Calculated properties

monoclinic HfSSe [No. 11], S-site Cl (ClS), 1 in 8 | revPBE (remark: doubtful: it includes the strain energy of another functional's geometry) | substitution energy 0.06 eV
triclinic ordered Sb<sub>2</sub>Se<sub>0.5</sub>Te<sub>2.5</sub> [No. 2], Sb-site Bi (BiSb) (next to 2 Se and 4 Te), 1 in 12 | LAK (remark: doubtful: it includes the strain energy of another functional's geometry) | substitution energy -0.32 eV
GeSi3O8 [Pmmm], In substituting for Si (site 2 of 3), 1 in 12 | DFT (LDA) (remark: doubtful: it includes the strain energy of another functional's geometry) | substitution energy 6.91 eV
rhombohedral Al<sub>3</sub>Ta<sub>3</sub>N<sub>8</sub> [No. 166], N-site P (PN) (next to 3 Al and 1 Ta), 1 in 16 | SevenNet-l3i5 (machine-learned potential) | substitution energy 2.69 eV